DFT results

The point defect V<sub>Ge</sub><sup>×</sup> in YScGe<sub>2</sub>O<sub>7</sub> (space group C2) (33 atoms/cell) was studied in LDA, where its total spin magnetic moment of the cell equals 4 μ_B and its largest single-site spin moment (m<sub>max</sub>) equals 0.881 μ_B.
A neutral Sb-on-Al antisite in In3AlP2Sb2 (space group Cmm2) (32-atom cell) was studied in EV93, where its computed maximum bandgap in the neighbourhood of the Fermi energy equals 0.461 eV and its computed E<sub>gap</sub> (HOMO-LUMO) equals 0.461 eV.
A neutral Te vacancy in La5InTe4 (space group I4/m) (30-atom cell) was studied in PBEsol, where its DOS within ~0.4 eV of E<sub>F</sub> equals 0.641 states/eV per atom.
Within PBEsol, the (10-11) AgCu<sub>8</sub> surface (space group R-3) (7.6 Å thick) is found to have an E<sub>vac</sub> − E<sub>F</sub> of 4.5 eV.